DFT results

vertical MgI2/ZrS2 heterostructure of monolayers by HSE06 with r²SCAN's spin-orbit shift -> computed lower sheet's gap 1.98 eV, computed upper sheet's gap 4.25 eV
PtS2 on MoTeSe by HSE06 with r²SCAN's spin-orbit shift -> computed lower sheet's gap 1.59 eV, computed upper sheet's gap 2.62 eV